Q: What does RPBE give for manganese substituted on a Ti site at the CSL interface between C54-type TiSi2(001) and bcc Ta(110) (1 solute atom per 1.18 nm², 6:15 surface cell match, 10.7° rotation, Ta strained by 1.6% and 0.2%, a < b < c setting) (remark: not checked against measurements; an idealized interface, with no sites tried inside the Ta)?
A: The minimum segregation energy over all sites, relative to a substitutional site in bulk TiSi2 (negative if bound) is -0.70 eV.

Task: estimate the r2SCAN result for Cl in place of Si at the coincidence-lattice heterointerface of C54 TiSi2(001) and N-terminated wurtzite AlN(000-1) (substituting on the most open Si site, one solute atom per 0.79 nm², matched at 4:9 surface cells, rotated by 0.1°, AlN strained by 2.5% and 1.9%, with a the shortest axis and c the longest) (remark: not checked against measurements; an idealized interface, with no sites tried inside the AlN).
Answer: solute binding energy relative to a substitutional site in bulk TiSi2, negative if bound -1.29 eV

Q: What does r2SCAN give for Sn on the Si site at the (131) twin boundary in C54 TiSi2 (Γ = 1/0.73 atoms/nm², orthorhombic axes labelled so that a < b < c) (remark: not checked against measurements)?
A: The minimum segregation energy over all sites, relative to a substitutional site in bulk TiSi2 (negative if bound) is -0.11 eV.